First-principles data

transition-state theory on optB88-vdW//r2SCAN+rVV10 (no better than guessing on published processes) gives the initial uptake of MoCl5 after the inhibitor (dimethylamino)trimethylsilane (100 Pa; a full layer wherever it stays) on clean Co(0001) vs. amorphous SiO₂ with 4.1 OH/nm² (precursor at 10 Pa) (remark: r2SCAN+rVV10 missed its lab check on sticking probabilities; first steps on ideal surfaces, not a film's selectivity; one patch of a glass that a learned potential made; the slab has a lower form; this approach missed its lab check on selectivity; uptake on Co(0001) is rough) a base-10 logarithm of the uptake rate on Co(0001) relative to SiO₂ at 250 °C of 13.7.